Formula, Symmetry, Case, Method, Remark, Result
Ca4Y7PbO16, Cm, close pair, HSE06 hybrid DFT, -, d_min(Pb–Pb) 3.465 Å
MgZnSe₂, #26, "(010) surface, 14.2 Å film", WC, -, ionisation energy 5.88 eV
Ca₃MgIn₄, #123, -, DFT-LDA, doubtful: it includes the strain energy of another functional's geometry, heat of formation -0.45 eV atom⁻¹
FrNaH2, P4/nmm, "(100) surface, 18.0 Å film", r2SCAN meta-GGA, -, ionisation energy 3.79 eV
scandium oxybromide, #59, "isolated sheet, 1 layer", HSEsol, -, calculated bandgap 4.74 eV
BaCuGa2, Cmcm, "(001) surface, 14.2 Å film", r2SCAN meta-GGA, -, mean nearest-neighbour (NN) spacing 2.673 Å; slab thickness between the outermost nuclei 12.53 Å; smallest interatomic separation 2.378 Å
Y₂C₃N₆, #12, "Mn incorporated on the Y sublattice, 25% Mn", PBEsol+DMFT, -, long-time d-shell moment in the paramagnet (maximum over sites) 4.048 μ_B; maximum equal-time d-shell moment 4.139 μ_B
VCr, Fd-3m, -, SevenNet-0 (machine-learned potential), -, volume per atom 12.3 Å^3/atom
Sc₂Rh₄ZnAgB, #107, -, BEEF-vdW, -, volume per atom 15.1 Å^3/atom
Pb7S3Se4, Cm, "Cl substituting for Se (site 1 of 4), 1 in 12", SG4, doubtful: it includes the strain energy of another functional's geometry, substitution energy E_sub -0.16 eV
SiGe, R3, "neutral Ge vacancy (site 3 of 4), 48-atom cell", r2SCAN meta-GGA, -, mean outward relaxation of the nearest neighbours around the defect -0.268 Å; largest displacement magnitude among host-lattice atoms 0.336 Å
Al₂NP, #8, "(010) surface, 3.5 Å film", r2SCAN meta-GGA, -, calculated bandgap 3.18 eV